* tetragonal AlAsS4 in I-4, tetragonal: r2SCAN+rVV10 magnitude of CQ(As) 0.451 MHz, highest NQR transition frequency for As 0.226 MHz, EFG tensor eigenvalue Vzz for S 21.0 ×10²¹ V/m², S-site field-gradient asymmetry parameter 0.52, magnitude of CQ(S) 35.2 MHz, highest NQR transition frequency for S 18.4 MHz
* orthorhombic Hf2O in Pnnm, orthorhombic: r2SCAN meta-GGA magnitude of CQ(O) 0.685 MHz, highest NQR transition frequency for O 0.192 MHz
* rhombohedral SrPdZn2 in R-3m, rhombohedral: r2SCAN meta-GGA magnitude of CQ(Pd) 88.0 MHz, highest NQR transition frequency for Pd 26.4 MHz, EFG tensor eigenvalue Vzz for Zn 8.73 ×10²¹ V/m², Zn-site field-gradient asymmetry parameter 0.00, magnitude of CQ(Zn) 25.7 MHz, highest NQR transition frequency for Zn 7.72 MHz
* Ba2GaHP4O14 in P-1: r2SCAN meta-GGA magnitude of CQ(Ga) 4.32 MHz, highest NQR transition frequency for Ga 2.38 MHz, EFG tensor eigenvalue Vzz for H 0.49 ×10²¹ V/m², H-site field-gradient asymmetry parameter 0.59, magnitude of CQ(H) 0.034 MHz, highest NQR transition frequency for H 0.030 MHz
* rhombohedral NbV2C2 in R-3m, rhombohedral: r2SCAN meta-GGA magnitude of CQ(V) 1.35 MHz, highest NQR transition frequency for V 0.289 MHz, EFG tensor eigenvalue Vzz for C 0.26 ×10²¹ V/m², C-site field-gradient asymmetry parameter 0.00
* Sr2PtSbO6 in C2/m: r2SCAN meta-GGA magnitude of CQ(Sb) 252 MHz, highest NQR transition frequency for Sb 75.7 MHz
* monoclinic NbMnNi4 in C2/m, monoclinic: r2SCAN meta-GGA magnitude of CQ(Mn) 6.80 MHz, highest NQR transition frequency for Mn 2.03 MHz
* tetragonal La2Pt4GeP3 in P-4m2, tetragonal: r2SCAN meta-GGA magnitude of CQ(Ge) 43.6 MHz, highest NQR transition frequency for Ge 7.26 MHz
* Sr2InRuO6 in Fm-3m: r2SCAN meta-GGA magnitude of CQ(In) 0.322 MHz, highest NQR transition frequency for In 0.054 MHz, EFG tensor eigenvalue Vzz for Ru -0.075 ×10²¹ V/m², Ru-site field-gradient asymmetry parameter 0.00, magnitude of CQ(Ru) 0.836 MHz, highest NQR transition frequency for Ru 0.251 MHz
* trigonal RbInSnBr6 in P312, trigonal: r2SCAN+rVV10 magnitude of CQ(Br) 158 MHz, highest NQR transition frequency for Br 88.5 MHz
* monoclinic Na3Mg2CoO6 in C2/m, monoclinic: r2SCAN+U magnitude of CQ(Co) 177 MHz, highest NQR transition frequency for Co 37.8 MHz
* tetragonal ScMnFeSi2 in I-4m2, tetragonal: r2SCAN meta-GGA magnitude of CQ(Mn) 14.4 MHz, highest NQR transition frequency for Mn 4.33 MHz, EFG tensor eigenvalue Vzz for Fe -0.77 ×10²¹ V/m², Fe-site field-gradient asymmetry parameter 0.00, EFG tensor eigenvalue Vzz for Si -0.57 ×10²¹ V/m², Si-site field-gradient asymmetry parameter 0.29